{"compound": "tetragonal ordered CdS0.5Te0.5", "space_group": "P-4m2", "method": "Stillinger-Weber (force field)", "remark": "without LO-TO splitting", "highest Γ-point phonon frequency [cm-1]": 362}
{"compound": "orthorhombic Ag3CuIn8", "space_group": "C222", "system": "uniaxial strain ∥ [100]: -2.4%, transverse dimensions constant", "method": "PET-OMat-S (machine-learned potential)", "total energy per atom referenced to zero strain [meV/atom]": 2.489, "axial stress under uniaxial loading (tensile positive) [GPa]": -1.461}
{"compound": "cubic HfZrPtAl", "space_group": "F-43m", "method": "PBE", "mean density of states in a window of roughly ±0.2 eV centred on EF [states/eV per atom]": 1.608, "average Fermi velocity [10⁵ m/s]": 2.341}
{"compound": "NaAlTe2", "space_group": "I4/mcm", "system": "-0.5% biaxial strain in the (001) plane", "method": "PET-OMAD-S (machine-learned potential)", "mean atomic volume [A^3/atom]": 27.8}
{"compound": "orthorhombic KNaNiF4", "space_group": "Fmm2", "system": "biaxially strained by -2% in the (110) plane", "method": "PBE", "net magnetization [Bohr magnetons per atom]": 0.00}
{"compound": "LiInBiCl", "space_group": "P-6m2", "method": "RPBE", "average Fermi velocity [10⁵ m/s]": 3.226}
{"compound": "tetragonal Pb2CuHgO4", "space_group": "P4/mmm", "method": "r2SCAN", "mean density of states in a window of roughly ±0.2 eV centred on EF [states/eV per atom]": 0.099}
{"compound": "BaLaAu10", "space_group": "Pmmm", "method": "AM05", "theoretical energy gap [eV]": 0.00}
{"compound": "GaTeCl", "system": "sheet", "method": "HSE06", "theoretical energy gap [eV]": 3.26}
{"compound": "karrooite (MgTi2O5)", "space_group": "Cmcm", "system": "-1% biaxial strain in the (100) plane", "method": "GFN1-xTB (tight binding)", "hole effective mass (harmonic mean over directions) [m₀]": 0.772, "total energy per atom referenced to zero strain [meV/atom]": 1.095, "mean in-plane stress (negative in compression) [GPa]": -1.784}
{"compound": "hexagonal LiMg", "space_group": "P-6m2", "system": "biaxially strained by +1.5% in the (10-10) plane", "method": "MEAM (force field)", "remark": "doubtful; without LO-TO splitting", "highest Γ-point phonon frequency [cm-1]": 250}
{"compound": "orthorhombic GaAl2BAs4", "space_group": "Pmm2", "method": "PBEsol", "hole effective mass (harmonic mean over directions) [m₀]": 0.190, "GH [GPa]": 47.66, "VRH-averaged elastic modulus E [GPa]": 119.7, "Voigt-Reuss-Hill Poisson ratio ν_VRH": 0.256, "empirically estimated Vickers hardness [GPa]": 7.196}
{"compound": "orthorhombic Sn4O7Te", "space_group": "Pmm2", "method": "MACE-MPA-0 (machine-learned potential)", "formation energy per atom [eV atom⁻¹]": -1.42}
{"compound": "DyZrV2Ga2", "space_group": "Amm2", "method": "PBE", "mean atomic volume [A^3/atom]": 18.1}
{"compound": "rhombohedral Ga6AlP3As4", "space_group": "R3m", "system": "biaxially strained by +1% in the (0001) plane", "method": "PBEsol", "hole effective mass (harmonic mean over directions) [m₀]": 0.153, "total energy per atom referenced to zero strain [meV/atom]": 2.130, "mean in-plane stress (negative in compression) [GPa]": 1.666}
{"compound": "rhombohedral BiSbTe3", "space_group": "R3m", "method": "rev-vdW-DF2", "bulk modulus [GPa]": 35}